Simulation summary

Calculations on orthorhombic LaRh(010)/cubic TaN(100) with r²SCAN+rVV10 yield an ideal work of separation (W_sep) of 1.48 J/m2, a shortest distance across the interface of 2.06 angstrom and a work function difference (LaRh minus TaN) of -0.381 eV.

With HSE06 with r²SCAN's spin-orbit shift, we obtain for the ScOBr/SnS2 vdW heterojunction a computed band gap E_g of SnS2 of 2.46 eV and a computed band gap E_g of ScOBr of 4.83 eV.

Calculations on fcc Ag(111)/cubic K2Pt(110), coincidence cell 2 with r²SCAN+rVV10 yield a shortest distance across the interface of 2.68 angstrom and an interface dipole of 2.19 eV.

With r²SCAN+rVV10 with HSE06 band edges, we obtain for the InOCl/MoSi2N4 vdW heterojunction a conduction band step from MoSi2N4 to InOCl of -0.935 eV.

Calculations on PrCuAl3 (I4mm) with r2SCAN (remark: 4f moments left out) yield a net magnetic moment μ of 0.00 μ_B/atom.

Calculations on orthorhombic YAlO3(001)/rhombohedral RbSmO2(10-14) with r²SCAN+rVV10 yield an ideal work of separation (W_sep) of 1.02 J/m2, a shortest distance across the interface of 2.18 angstrom and an interface dipole of 2.24 eV.

With HSE06 + SOC, we obtain for GeSn (Sn fraction 0.03125)/GeSn (Sn fraction 0.0625) on a (001) Ge substrate a conduction band step from Ge0.96875Sn0.03125 to Ge0.9375Sn0.0625 of -0.00743 eV, a valence band step from Ge0.9375Sn0.0625 to Ge0.96875Sn0.03125 of -0.0610 eV, a computed band gap E_g of Ge0.96875Sn0.03125 of 0.614 eV and a computed band gap E_g of Ge0.9375Sn0.0625 of 0.546 eV.

With r²SCAN+rVV10 with HSE06 band edges, we obtain for rhombohedral Te4O9(0001) deposited on hexagonal MoTe2(0001) a valence band step from MoTe2 to Te4O9 of -2.29 eV and a conduction band step from MoTe2 to Te4O9 of 0.123 eV.

With r²SCAN+rVV10, we obtain for Fm-3m Pt(110) on P63/mmc MnSb(10-10), fit 2 an ideal work of separation (W_sep) of 3.23 J/m2, a shortest distance across the interface of 2.55 angstrom and a work function difference (Pt minus MnSb) of 0.964 eV.

Calculations on cubic PbSe(110)/rhombohedral PrAlO3(10-14) with r²SCAN+rVV10 yield an ideal work of separation (W_sep) of 0.647 J/m2, a shortest distance across the interface of 2.46 angstrom and an interface dipole of -0.475 eV.

Calculations on fcc Al(111)/β′-TaRu(110), coincidence cell 4 with r²SCAN+rVV10 yield an ideal work of separation (W_sep) of 4.05 J/m2, a shortest distance across the interface of 2.52 angstrom and a work function difference (Al minus TaRu) of -0.552 eV.

With r²SCAN+rVV10 with HSE06 band edges, we obtain for the HfSe3/WSeTe vdW heterojunction (remark: unreliable, as it has next to no gap; this method failed a lab check: barrier for holes) a valence band step from HfSe3 to WSeTe of 0.933 eV.